interstitial Ge near the interface of HfO2/SiO2 on Si0.75Ge0.25(001) strained to Si, 0.9 Å into the Si0.75Ge0.25 from interface 4, the lower (001) face of Si0.75Ge0.25 against SiO2, bonded to 3 O at charge +2, bonded to 2 Si at charge -1; HISS (remark: one site in one model; one charge is only metastable; its depth differs with its charge; the same calculation in HSE06 missed its lab check); Fermi level position above the Si0.75Ge0.25 VBM where the stable charge state changes between +2 and +1: -0.14 eV; Fermi level position above the Si0.75Ge0.25 VBM where the stable charge state changes between +2 and 0: -0.05 eV
silicon vacancy near the interface between SiO2 and Si0.75Ge0.25(110) strained to the Si lattice, 2.9 Å deep in Si0.75Ge0.25, measured from interface 1; r2SCAN meta-GGA (remark: one site in one model; one charge is only metastable; includes a wider rearrangement of the stack; its rebonding leaves an atom further out short of a bond; the same calculation in HSE06 missed its lab check); Fermi level position above the Si0.75Ge0.25 VBM where the stable charge state changes between +1 and 0: -0.35 eV
Zn on Si's site near the interface of pseudomorphic Si0.75Ge0.25 on Si(001), 2.0 Å into the Si from interface 1, at a site bonded to 4 Si; r2SCAN meta-GGA (remark: one site in one model; one charge is only metastable; a charge may be bound only by the small cell; the same calculation in HSE06 missed its lab check); Fermi level position above the Si0.75Ge0.25 VBM where the stable charge state changes between +1 and 0: -0.23 eV